First-principles data

DFT (r2SCAN) run on tetragonal TiZn2Ga in P4/mmm finished: bulk modulus = 118 GPa
DFT (r2SCAN) run on Ta3Se4 in P63/m finished: formation energy = -0.84 eV per atom
r2SCAN+U run on orthorhombic In2VO5 in Pna2_1 finished: theoretical least direct gap = 1.15 eV
r2SCAN+rVV10 run on GdBiSe3 in R3m (remark: the magnetic order is undecided) finished: magnetic moment = 1.40 μB per atom
DFT (r2SCAN) run on orthorhombic MgZnS2(110) in Pna2_1 finished: ionization energy = 6.74 eV
r2SCAN+rVV10 run on Gd2AsI2 in P-3m1 (remark: the magnetic order is undecided) finished: largest atomic moment = 7.05 μB, magnetisation = 0.00 T, size of the spin polarisation at Fermi level = 0.00 %, lead of parallel spins over the best other order = -4 meV per magnetic atom
r2SCAN+rVV10 run on orthorhombic WNi3 in Pmmn finished: bulk modulus = 281 GPa
HSEsol run on monoclinic Na2UTiO6 in P2_1/c finished: magnetic moment = 0.00 μB per atom